DFT results

Q: What does r2SCAN give for 1T-NiTe2 (P-3m1)?
A: The density of states within about 0.2 eV of the Fermi level is 0.509 states/eV per atom and the mean Fermi velocity is 5.801 10⁵ m/s.

Q: What does PBEsol give for RePd9 (P-6m2) (on the lattice of ReRu9)?
A: The density of states within about 0.2 eV of the Fermi level is 1.674 states/eV per atom.

Task: estimate the PBE result for WNbTe4 (P-6m2) (uniaxial strain ∥ [1-100]: +1%, transverse dimensions constant).
Answer: density of states within about 0.2 eV of the Fermi level 0.535 states/eV per atom

Task: estimate the PBE result for CrV2N3 (Immm) (remark: doubtful).
Answer: density of states within about 0.2 eV of the Fermi level 0.721 states/eV per atom, spin polarisation near the Fermi level -38.49 % and largest spin moment on one atom 2.110 μB